PBEsol run on Cd4SSe3 [Cm], +2% uniaxial strain along [010] finished: directional harmonic mean hole mass ⟨1/mh*⟩⁻¹ = 0.187 m₀, strain energy = 1.408 meV atom⁻¹, uniaxial tensile stress (negative in compression) = 0.876 GPa
r2SCAN run on galena (PbS) [Fm-3m, no. 225] finished: directional harmonic mean hole mass ⟨1/mh*⟩⁻¹ = 0.150 m₀, melting point = 1328 K; vs experimental value: hole mass 0.1 m_e (halite, density-of-states), melting point 1120 °C
PBEsol run on CsPbIF₂ [P4/mmm, no. 123] finished: directional harmonic mean hole mass ⟨1/mh*⟩⁻¹ = 0.262 m₀
AM05 run on orthorhombic MgSiN₂ [Pna2₁, no. 33] finished: directional harmonic mean hole mass ⟨1/mh*⟩⁻¹ = 1.387 m₀
PW91 run on Li₂AgAuPd₂O₄ [Pmm2, no. 25] finished: directional harmonic mean hole mass ⟨1/mh*⟩⁻¹ = 0.493 m₀
r2SCAN run on Ga2AlAs3 [P3m1] finished: directional harmonic mean hole mass ⟨1/mh*⟩⁻¹ = 0.193 m₀
PBEsol run on thortveitite (Sc₂Si₂O₇), under biaxial strain of +3% in the (001) plane, other dimensions fixed (remark: doubtful: the differences between the cells may be largely numerical noise or rounding) finished: directional harmonic mean hole mass ⟨1/mh*⟩⁻¹ = 2.086 m₀
vdW-DF2 run on CdHgBe₃Se₅ [Imm2, no. 44], [100] axis strained uniaxially by +2.4% finished: directional harmonic mean hole mass ⟨1/mh*⟩⁻¹ = 0.320 m₀
r2SCAN run on Ga₆AlSb₇ [Imm2, no. 44], at a pressure of 6 GPa finished: directional harmonic mean hole mass ⟨1/mh*⟩⁻¹ = 0.125 m₀
PBEsol run on In2GaP3 [P3m1], +1% biaxial strain in the (0001) plane finished: directional harmonic mean hole mass ⟨1/mh*⟩⁻¹ = 0.145 m₀, strain energy = 2.036 meV atom⁻¹, mean biaxial stress (tension positive) = 1.422 GPa
PBEsol run on Ba3ZrSn2O9 [Cmmm], on the lattice of Ba3ZrTi2O9 (remark: doubtful) finished: directional harmonic mean hole mass ⟨1/mh*⟩⁻¹ = 1.366 m₀
PBE run on ScAlSi2O7 [C2] (remark: doubtful) finished: directional harmonic mean hole mass ⟨1/mh*⟩⁻¹ = 2.760 m₀